GGA-PBEsol gives barium aluminum niobate [Fm-3m, No. 225] (at a pressure of 6 GPa) a lowest optical phonon at the zone centre (negative if imaginary) of 142.1 cm⁻¹, a mean electronic relative permittivity of 4.962, a long-wavelength refractive index (mean over directions) of 2.228 and a birefringence (extraordinary less ordinary index) of 0.000.
r2SCAN meta-GGA gives ordered Ge0.25Si0.75 [P-4m2, No. 115] (biaxial ε∥ = +1.5%, (001) plane) a lowest optical phonon at the zone centre (negative if imaginary) of 135.2 cm⁻¹, a mean lattice thermal conductivity at 300 K of 81.16 W/(m K), a lattice thermal conductivity across the c axis at 300 K of 88.53 W/(m K) and a mean lattice thermal conductivity at 300 K with a single isotope of each element of 91.22 W/(m K). As measured, Ge0.25Si0.75 (alloy, amorphous) has a thermal conductivity of 0.76 W/(m K) (298 K, sputtered film, out-of-plane).
r2SCAN meta-GGA gives AsGa2In2Sb3 [Pmm2, No. 25] a lowest optical phonon at the zone centre (negative if imaginary) of 41.31 cm⁻¹.
GGA-PBEsol gives HfO2 [P42/nmc] (-2.4% biaxial strain in the (100) plane) (remark: doubtful: two programs disagree under PBEsol) a lowest optical phonon at the zone centre (negative if imaginary) of 40.03 cm⁻¹.
PET-OMAD-S (machine-learned potential) predicts that Al2In3NP4 [Imm2, No. 44] has a lowest optical phonon at the zone centre (negative if imaginary) of 51.38 cm⁻¹, a mean lattice thermal conductivity at 300 K of 13.53 W/(m K) and a mean lattice thermal conductivity at 300 K with a single isotope of each element of 13.55 W/(m K).
SG4 predicts that CsNbRb2S4 [I-42m, No. 121] has a lowest optical phonon at the zone centre (negative if imaginary) of 21.55 cm⁻¹, a mean electronic relative permittivity of 3.092, a long-wavelength refractive index (mean over directions) of 1.758 and a birefringence (extraordinary less ordinary index) of -0.052.
PET-OMAD-S (machine-learned potential) predicts that Pb3SnTe4 [R-3m] has a lowest optical phonon at the zone centre (negative if imaginary) of 38.96 cm⁻¹.
r2SCAN meta-GGA gives InSn [P4/mmm] (-1% uniaxial strain along [100]) (remark: doubtful: the k-mesh, or the interpolation on it, may be too coarse) a lowest optical phonon at the zone centre (negative if imaginary) of -28.56 cm⁻¹.
r2SCAN meta-GGA gives Al2Ba2GeSiZn4 [Amm2, No. 38] (uniaxially strained by -0.75% along [001]) a lowest optical phonon at the zone centre (negative if imaginary) of 55.06 cm⁻¹.
r2SCAN meta-GGA gives EuCuCoP2 [I-4m2] a lowest optical phonon at the zone centre (negative if imaginary) of 119.7 cm⁻¹.
r2SCAN meta-GGA gives CdSe4TeZn4 [R3m, No. 160] a lowest optical phonon at the zone centre (negative if imaginary) of 25.63 cm⁻¹.
HSE06 hybrid DFT predicts that Ag2Cu2InSn [I4mm, No. 107] (keeping the Pd2Cu2InSn lattice) has a lowest optical phonon at the zone centre (negative if imaginary) of 72.20 cm⁻¹.
GGA-PBEsol predicts that BeTe2Zn [P-4m2, No. 115] (uniaxially strained by -0.8% along [110]) has a lowest optical phonon at the zone centre (negative if imaginary) of 72.82 cm⁻¹, a mean electronic relative permittivity of 8.239, a mean lattice thermal conductivity at 300 K of 21.05 W/(m K), a lattice thermal conductivity across the c axis at 300 K of 22.10 W/(m K), a lattice thermal conductivity along the c axis at 300 K of 18.97 W/(m K) and a mean lattice thermal conductivity at 300 K with a single isotope of each element of 22.89 W/(m K).
GGA-PBEsol gives zinc selenide [Pmmn, No. 59] a lowest optical phonon at the zone centre (negative if imaginary) of 40.24 cm⁻¹, a mean lattice thermal conductivity at 300 K of 4.033 W/(m K) and a mean lattice thermal conductivity at 300 K with a single isotope of each element of 4.103 W/(m K). In experiments on ZnSe (F-43m), the thermal conductivity is 0.19 W/(cm K) (298 K).
GGA-PBEsol predicts that TiSi3O8 [Pmmm] has a lowest optical phonon at the zone centre (negative if imaginary) of 133.0 cm⁻¹, a mean lattice thermal conductivity at 300 K of 27.33 W/(m K) and a mean lattice thermal conductivity at 300 K with a single isotope of each element of 27.58 W/(m K).
PET-OMat-S+D3(BJ) (machine-learned potential) gives sulfur [Cmme, No. 67] (at a pressure of 1.5 GPa) (remark: doubtful: it relaxed to a cell whose proportions differ from the given one's by over 8%) a lowest optical phonon at the zone centre (negative if imaginary) of 126.1 cm⁻¹.